Computed values

amorphous SiO2 with 4.1 OH per nm², reaction O-H* + HfCl4 → O-HfCl3* + HCl at a full inhibitor layer of benzoic acid (bound by PhCOOH + OH* → C7H5O2* + H2O; 3.4 per nm²), less one molecule per cell,, 1.45 nm² cell, gas at 10 Pa
functional: transition-state theory on optB88-vdW//r2SCAN+rVV10
remark: not checked against measurements; one patch of a glass that a learned potential made; the slab has a lower form; with estimated vibrations
Arrhenius Ea of the reaction from the adsorbed state at 250 °C: 1.08 eV
log10 of the surface reaction rate constant relative to the adsorbed state, k in s⁻¹, T = 250 °C: 2.7
log10 of the backward rate constant (s⁻¹) at 250 °C: 12.2
log10 of the reactive sticking coefficient at 250 °C: -0.6

OH-terminated amorphous HfO₂ (6.7 OH nm⁻²), reaction [C2H5O]* + Hf(NEtMe)4 → NEtMe* + [C2H5O]Hf(NEtMe)3 (Hf(NEtMe)4 = tetrakis(ethylmethylamido)hafnium) at a full inhibitor layer of ethanol (bound by EtOH + OH* → C2H5O* + H2O; 5.9 per nm²), less one molecule per cell,, 1.19 nm² slab cell, gas phase at 10 Pa
functional: transition-state theory on r2SCAN+rVV10
remark: not checked against measurements; crowded by its periodic images; from a constrained structure, not a true saddle; one patch of a glass that a learned potential made; with estimated vibrations
Arrhenius Ea of the reaction from the adsorbed state at 250 °C: 2.03 eV
log10 of the forward prefactor in s⁻¹ at 250 °C, with the adsorbed state as the initial state: 12.0
log10 of the surface reaction rate constant relative to the adsorbed state, k in s⁻¹, T = 250 °C: -7.6

Ru(0001) (clean surface), reaction Ru(PhEt)(Et-chd) → Ru(PhEt)* + Et-chd* (Ru(PhEt)(Et-chd) = (1-ethyl-1,4-cyclohexadiene)(ethylbenzene)ruthenium) at a full inhibitor layer of (dimethylamino)trimethylsilane (bound by SiMe3(NMe2) → SiC5H14N* + ½ H2; 1.9 per nm²), 1.57 nm² slab cell, gas phase at 10 Pa
functional: transition-state theory on rev-vdW-DF2//r2SCAN+rVV10
remark: not checked against measurements; from a constrained structure, not a true saddle; the inhibitors move aside, over an unknown barrier; with estimated vibrations
Arrhenius Ea of the reaction from the adsorbed state at 250 °C: 2.90 eV
log10 of the surface reaction rate constant relative to the adsorbed state, k in s⁻¹, T = 250 °C: -12.9

bare TiN(100), reaction [C4H7O]* + Mo(CO)6 → [C4H7O]Mo(CO)5* + CO at a full inhibitor layer of butanal (bound by butanal → C4H7O* + ½ H2; 5.6 per nm²), 1.78 nm² cell, gas at 10 Pa
functional: transition-state theory on optB88-vdW//r2SCAN+rVV10
remark: not checked against measurements; an unconfirmed saddle; with estimated vibrations
Arrhenius Ea of the reaction from the adsorbed state at 250 °C: 2.65 eV
log10 of the surface reaction rate constant relative to the adsorbed state, k in s⁻¹, T = 250 °C: -14.9
log10 of the backward rate constant (s⁻¹) at 250 °C: 9.5
log10 of the reactive sticking coefficient at 250 °C: -25.3

W(110) (clean surface), reaction HfCl4 → HfCl3* + Cl* at a full inhibitor layer of trimethylamine (bound by NMe3 → C3H8N* + ½ H2; 3.4 per nm²), 1.48 nm² slab cell, gas phase at 10 Pa
functional: transition-state theory on optB88-vdW//r2SCAN+rVV10
remark: not checked against measurements; from a constrained structure, not a true saddle; the inhibitors move aside, over an unknown barrier; the top may be a constrained point on the way into the layer; with estimated vibrations
Arrhenius Ea of the reaction from the adsorbed state at 250 °C: 0.22 eV

bare Cu(111), reaction HfCp(NMe2)3 → C11H22HfN3* + H* (by C-H scission; HfCp(NMe2)3 = (cyclopentadienyl)tris(dimethylamido)hafnium) at a full inhibitor layer of thiophene (bound by thiophene → C4H3S* + ½ H2; 4.7 per nm²), less one molecule per cell,, 1.48 nm² cell, gas at 10 Pa
functional: transition-state theory on optB88-vdW//r2SCAN+rVV10
remark: not checked against measurements; with estimated vibrations
Arrhenius Ea of the reaction from the adsorbed state at 250 °C: 0.78 eV
log10 of the surface reaction rate constant relative to the adsorbed state, k in s⁻¹, T = 250 °C: 5.3
log10 of the reactive sticking coefficient at 250 °C: -6.1

OH-terminated amorphous Al₂O₃ (7.2 OH nm⁻²), reaction O-H* + ZnEt2 → O-ZnEt* + C2H6 (ZnEt2 = diethylzinc) at a full inhibitor layer of (dimethylamino)trimethylsilane (bound by SiMe3(NMe2) + H* → SiC3H9* + C2H7N; 2.7 per nm²), 1.11 nm² slab cell, gas phase at 10 Pa
functional: transition-state theory on HSE06-D3(BJ)//r2SCAN+rVV10
remark: not checked against measurements; one patch of a glass that a learned potential made; the slab has a lower form; with estimated vibrations
Arrhenius Ea of the reaction from the adsorbed state at 250 °C: 0.67 eV
log10 of the surface reaction rate constant relative to the adsorbed state, k in s⁻¹, T = 250 °C: 5.7
log10 of the backward rate constant (s⁻¹) at 250 °C: -2.5
log10 of the reactive sticking coefficient at 250 °C: -4.8

Mo native oxide, modeled as a-MoO₃ with 4.1 OH/nm², reaction Mo(MeCp)(CO)2(NO) → Mo(MeCp)(CO)(NO)* + CO (Mo(MeCp)(CO)2(NO) = dicarbonyl(methylcyclopentadienyl)(nitrosyl)molybdenum), 1.46 nm² slab cell, gas phase at 10 Pa
functional: transition-state theory on r2SCAN+rVV10
remark: this method missed its lab check on sticking probabilities; an upper limit; from a constrained structure, not a true saddle; one patch of a glass that a learned potential made; with estimated vibrations
Arrhenius Ea of the reaction from the adsorbed state at 250 °C: 0.68 eV
log10 of the forward prefactor in s⁻¹ at 250 °C, with the adsorbed state as the initial state: 12.0
log10 of the surface reaction rate constant relative to the adsorbed state, k in s⁻¹, T = 250 °C: 5.4
log10 of the reactive sticking coefficient at 250 °C: -3.2

amorphous TiO2 with 4.1 OH per nm², reaction O-H* + TiCl4 → O-TiCl3* + HCl at a full inhibitor layer of (dimethylamino)trimethylsilane (bound by SiMe3(NMe2) + H* → SiC3H9* + C2H7N; 3.4 per nm²), less one molecule per cell,, 1.46 nm² cell, gas at 10 Pa
functional: transition-state theory on HSE06-D3(BJ)//r2SCAN+rVV10
remark: not checked against measurements; one patch of a glass that a learned potential made; with estimated vibrations
Arrhenius Ea of the reaction from the adsorbed state at 250 °C: 0.82 eV
log10 of the surface reaction rate constant relative to the adsorbed state, k in s⁻¹, T = 250 °C: 5.2
log10 of the backward rate constant (s⁻¹) at 250 °C: 6.0
common logarithm of k_des in s⁻¹ for the volatile product at 250 °C: 12.7
log10 of the reactive sticking coefficient at 250 °C: -1.0

amorphous Si₃N₄ surface with 4.3 NH₂ nm⁻² and 4.3 NH nm⁻², reaction N-H* + Hf(NMe2)4 → N-Hf(NMe2)3* + HNMe2 (Hf(NMe2)4 = tetrakis(dimethylamido)hafnium) at a full inhibitor layer of pinacolborane (bound by HBpin + H* → BC6H12O2* + H2; 1.7 per nm²), 1.16 nm² slab cell, gas phase at 10 Pa
functional: transition-state theory on r2SCAN+rVV10
remark: not checked against measurements; its edge-sharing tetrahedra may be unusually reactive; one patch of a glass that a learned potential made; the slab has a lower form; with estimated vibrations
Arrhenius Ea of the reaction from the adsorbed state at 250 °C: 1.30 eV
log10 of the forward prefactor in s⁻¹ at 250 °C, with the adsorbed state as the initial state: 7.0
log10 of the surface reaction rate constant relative to the adsorbed state, k in s⁻¹, T = 250 °C: -5.6
log10 of the backward rate constant (s⁻¹) at 250 °C: 10.9
log10 of the reactive sticking coefficient at 250 °C: -17.5

Mo(110) (clean surface), reaction Ru(EtCp)(dmpd) → C14H19Ru* + H* (by C-H scission; Ru(EtCp)(dmpd) = (2,4-dimethylpentadienyl)(ethylcyclopentadienyl)ruthenium), 1.12 nm² slab cell, gas phase at 10 Pa
functional: transition-state theory on optB88-vdW//r2SCAN+rVV10
remark: r2SCAN+rVV10 missed its lab check on sticking probabilities; a lower path may exist; crowded by its periodic images; the adsorbed molecule has a nearly broken bond
Arrhenius Ea of the reaction from the adsorbed state at 250 °C: 0.78 eV
log10 of the surface reaction rate constant relative to the adsorbed state, k in s⁻¹, T = 250 °C: 5.3